Compound & Symmetry & Method & Remark & Result \\
\hline
ordered Cu$_2$Se$_{0.5}$S$_{0.5}$ & C222$_1$, No. 20 & r²SCAN & - & volume 15.5 Å³/atom \\
beta-LiAl & Fd-3m & r²SCAN & - & volume 15.9 Å³/atom \\
Cl$_7$Na$_3$Pb$_2$ & C2/m, No. 12 & r²SCAN+rVV10 & - & volume 24.4 Å³/atom \\
GaN$_5$O$_{14}$ & C2, No. 5 & r²SCAN+D4 & - & density 2.43 g/cm³; energy above competing phases -8 meV/atom \\
KTaMo2O9 & Cm & r²SCAN & without LO-TO splitting & highest zone-center phonon 963 cm-1 \\
Ba$_3$S$_4$Sn & R3m, No. 160 & HSE06 & - & calculated least direct gap 2.07 eV \\
sulvanite-type Cu$_3$TaTe$_4$ & - & r²SCAN+rVV10 & - & density-of-states mass of the electrons 2.35 mₑ; electron mass in the lightest direction 1.00 mₑ; electron mass in the heaviest direction 1.00 mₑ; electrons' distance to the next band at their edge 0.52 eV; density-of-states mass of the holes 1.19 mₑ; hole mass in the lightest direction 0.56 mₑ \\
Al$_{11}$CuO$_{17}$ & P6$_3$/mmc, No. 194 & r²SCAN & - & volume 10.4 Å³/atom \\